Simulation summary

Compound & Space group & Case & Functional & Remark & Result & lab value \\
\hline
rhombohedral NiGaF$_6$ & R-3 & (10-10) surface plane, 5.6 Å film & HSE06 hybrid DFT & - & largest spin moment on one atom 2.188 μB & - \\
orthorhombic K$_2$Ni$_4$Te$_3$Se & Amm2 & - & MS1 & - & theoretical band gap 0.00 eV & - \\
tetragonal CeCoSb$_2$ & P4/nmm & - & r2SCAN meta-GGA & doubtful & volume 23.4 Å³ per atom & - \\
monoclinic MgZnGa$_4$O$_8$ & C2/m & substitutional Si impurity at the Ga site (4-fold site), 1 in 8 & BLYP+D3(BJ) & doubtful: it includes the strain energy of another functional's geometry & substitution energy -0.64 eV & - \\
NbFeP & Pnma & (010) surface, 5.3 Å film & r2SCAN meta-GGA & doubtful: it includes the strain energy of another functional's geometry & surface energy 2.66 J/m² & - \\
high-pressure clinoenstatite (MgSiO$_3$) & C2/c & - & PBEsol0 & - & theoretical widest gap near the Fermi level 7.280 eV; theoretical gap between filled and empty levels 7.280 eV & MgSiO3 (enstatite, Pbca): band gap 8.8 eV (300 K, normal-incidence specular reflectance) \\
hexagonal Ca$_3$AsP$_2$ & P-62m & neutral interstitial N, 36-atom cell & AM05 & doubtful: the moment doesn't fit the electron count, so bands are partly filled on this k-mesh & net spin moment of the cell 0.747 μB; largest spin moment on one atom 0.120 μB & - \\
In6P2As3Sb & P2/m & neutral As vacancy (site 1 of 2), 24-atom cell, from the pure elements & r2SCAN-L & doubtful: it includes the strain energy of another functional's geometry & formation energy 0.63 eV & - \\
rhombohedral MgCd$_4$Se$_2$Te$_3$ & R3m & - & DFT (PBEsol) & - & elastic constant C13 30.36 GPa; elastic constant C33 70.13 GPa; elastic constant C44 11.63 GPa; Poisson's ratio (Hill average) 0.356; longitudinal speed of sound in a polycrystal 3.401 km/s; transverse speed of sound in a polycrystal 1.606 km/s & - \\
monoclinic MoTlOI$_4$ & C2 & 2D slab, 2 layers & r2SCAN+rVV10 & not the ground state & magnetic moment 0.14 μB per atom & - \\
Hf2Ir5Pt & Pbam & neutral Ir vacancy (site 3 of 3), 32-atom cell, from the pure elements & r2SCAN+SOC & doubtful: it includes the strain energy of another functional's geometry & formation energy 2.95 eV & - \\
orthorhombic MoWTe$_4$ & Pmn2$_1$ & - & r2SCAN+D3(BJ) & - & volume 26.0 Å³ per atom & - \\
PtAuAg10 & Cm & - & PET-OMAD-S (machine-learned potential) & - & shear modulus (Hill average) 42.71 GPa; Young's modulus (Hill average) 115.3 GPa; highest zone-centre vibration of the computed cell 176.4 cm⁻¹; energy of mixing from AuAg5 and PtAg5 in the Amm2 structure -2.161 meV/atom; Poisson's ratio (Hill average) 0.350; longitudinal speed of sound in a polycrystal 3.875 km/s & - \\
rhombohedral CaCu$_2$Si & R-3m & (11-20) surface plane, 4.1 Å film & r2SCAN meta-GGA & - & density of states within about 0.2 eV of the Fermi level 0.292 states/eV per atom & - \\
Hf$_3$TiS$_4$Se$_4$ & - & 2D slab & DFT-LDA & - & electron affinity 5.64 eV & - \\
trigonal Ta$_2$WMo$_5$N$_8$ & P3m1 & - & PET-MAD-S 1.6 (machine-learned potential) & - & elastic constant C44 177.4 GPa; Poisson's ratio (Hill average) 0.244 & - \\
tetragonal PtPdSi & P4/nmm & - & HSEsol & - & density of states within about 0.4 eV of the Fermi level 0.159 states/eV per atom & - \\
monoclinic Ga$_2$AlP$_3$ & Cc & - & r2SCAN meta-GGA & - & volume 20.4 Å³ per atom & - \\
Rh2Pt4In7Sn & Pm & - & r2SCAN meta-GGA & - & formation energy -0.45 eV per atom & - \\
GaAl4PSb4 & Imm2 & - & r2SCAN meta-GGA & - & volume 27.4 Å³ per atom & - \\
tetragonal La$_2$Rh$_3$NiAs$_4$ & P-4m2 & - & r2SCAN meta-GGA & - & density of states within about 0.4 eV of the Fermi level 0.616 states/eV per atom & - \\
cubic MgHfIr$_2$ & Fm-3m & (110) surface plane, 8.9 Å film & PET-OMat-S (machine-learned potential) & - & surface energy 1.91 J/m² & - \\
monoclinic Ca$_2$MnSnSe$_4$ & P2/m & - & DFT-LDA & - & largest spin moment on one atom 4.744 μB & - \\
monoclinic BaBiO3 & C2/m & C substituting for O (3-fold site), 16.7% C & r2SCAN meta-GGA & doubtful & lattice constant c 6.277 Å & - \\